Simulation summary

t-Te(0001) surface, film thickness 11.9 Å by RPBE+D3 (remark: doubtful: it includes the strain energy of another functional's geometry) => surface energy σ 0.46 J/m²
ZnBaAsF(1 0 0) surface (P4/nmm), film thickness 6.3 Å by SevenNet-l3i5 (machine-learned potential) => surface energy σ 0.47 J/m²
Sn2IrCuIn2(11-20) surface (R-3m), film thickness 9.0 Å by GGA-PBE (remark: doubtful: it includes the strain energy of another functional's geometry) => surface energy σ 0.64 J/m²
PdSeS(0 0 1) surface (P2_1/c), film thickness 5.8 Å by GGA-PBE (remark: doubtful: it includes the strain energy of another functional's geometry) => surface energy σ 0.31 J/m²
MnTe2(0 0 1) surface (Pa-3), film thickness 12.8 Å by LDA (remark: doubtful: it includes the strain energy of another functional's geometry) => surface energy σ 0.66 J/m²
α-quartz SiO2 (P3221), (0001) surface, 5.5 Å film by PBE+D3(BJ) (remark: doubtful: it includes the strain energy of another functional's geometry) => surface energy σ 2.25 J/m²; vs measured: SiO2 (quartz, P3121): mean surface energy = 0.78 J/m² (powder)
WMoIn2As2 (C2/m), (100) surface, 4.7 Å film by GGA-PBEsol => surface energy σ 0.87 J/m²
Ge3Si3C2(11-20) surface (P3m1), film thickness 6.7 Å by GGA-PBEsol => surface energy σ 0.68 J/m²
ZrTiS4 (P21/m), (010) surface, 7.3 Å film by GGA-PBE (remark: doubtful: it includes the strain energy of another functional's geometry) => surface energy σ 0.49 J/m²
AlGa2P2As(1 0 0) surface (I-4m2), film thickness 5.9 Å by r²SCAN (remark: doubtful: it includes the strain energy of another functional's geometry) => surface energy σ 0.94 J/m²
Be2MgAs2(11-20) surface (P-3m1), film thickness 3.8 Å by r²SCAN => surface energy σ 0.62 J/m²
SnTiSr2O6(1 0 0) surface (P4/mbm), film thickness 5.7 Å by GGA-PBE => surface energy σ 0.79 J/m²
AlRu2Nb(1 1 0) surface (P4/mmm), film thickness 8.8 Å by LDA (remark: doubtful: it includes the strain energy of another functional's geometry) => surface energy σ 2.63 J/m²
Ti2CaSrO6(1 0 0) surface (I-42m), film thickness 8.1 Å by GGA-PBE (remark: doubtful: it includes the strain energy of another functional's geometry) => surface energy σ 0.94 J/m²
Zn3SeTe2(11-20) surface (P3m1), film thickness 6.4 Å by GGA-PBE => surface energy σ 0.26 J/m²
Ta2O5(0 1 0) surface (Cmmm), film thickness 19.7 Å by PET-OMat-S (machine-learned potential) => surface energy σ 0.63 J/m²
SrSi2(0 0 1) surface (P4_332), film thickness 8.1 Å by revPBE (remark: doubtful: it includes the strain energy of another functional's geometry) => surface energy σ 0.79 J/m²
BiNaS2(11-20) surface (R-3m), film thickness 8.1 Å by GGA-PBE => surface energy σ 0.35 J/m²
orthorhombic OsB2(1 0 0) surface, film thickness 4.3 Å by PET-MAD-S 1.6 (machine-learned potential) => surface energy σ 2.83 J/m²
WGe2(0 0 1) surface (I4/mmm), film thickness 8.2 Å by r2SCAN+rVV10 (remark: doubtful: it includes the strain energy of another functional's geometry) => surface energy σ 1.88 J/m²
AlSc2N3(0 0 1) surface (Cmcm), film thickness 8.7 Å by LAK (remark: doubtful: it includes the strain energy of another functional's geometry) => surface energy σ 1.01 J/m²
TiRu2Nb(1 1 0) surface (Fm-3m), film thickness 4.4 Å by SevenNet-0 (machine-learned potential) => surface energy σ 1.15 J/m²
MoWGeSi3(0 1 0) surface (Amm2), film thickness 4.6 Å by RPBE (remark: doubtful: it includes the strain energy of another functional's geometry) => surface energy σ 1.86 J/m²
V2NbSi6(0 0 1) surface (C222), film thickness 19.2 Å by GGA-PBEsol => surface energy σ 2.46 J/m²
tetragonal WSi2(0 0 1) surface, film thickness 15.7 Å by GGA-PBEsol => surface energy σ 2.81 J/m²
CsSeO4(0 0 1) surface (I4_1/amd), film thickness 3.6 Å by GGA-PBEsol => surface energy σ 0.11 J/m²
VTiO4(1 0 0) surface (I-4m2), film thickness 7.5 Å by LDA (remark: doubtful: it includes the strain energy of another functional's geometry) => surface energy σ 0.80 J/m²
NiCoAs2(11-20) surface (P-3m1), film thickness 5.4 Å by GGA-PBEsol (remark: doubtful: it includes the strain energy of another functional's geometry) => surface energy σ 1.54 J/m²
VHfGe(0 0 1) surface (I4/mmm), film thickness 7.2 Å by LDA (remark: doubtful: it includes the strain energy of another functional's geometry) => surface energy σ 1.94 J/m²
GeSiC(11-20) surface (P3m1), film thickness 8.3 Å by PET-OMat-S (machine-learned potential) => surface energy σ 0.91 J/m²
TiHfC2(1 1 0) surface (P4/mmm), film thickness 8.9 Å by GGA-PBE (remark: doubtful: it includes the strain energy of another functional's geometry) => surface energy σ 1.64 J/m²
heazlewoodite (Ni3S2), (0001) facet, film thickness 9.3 Å by r²SCAN (remark: doubtful: it includes the strain energy of another functional's geometry) => surface energy σ 1.44 J/m²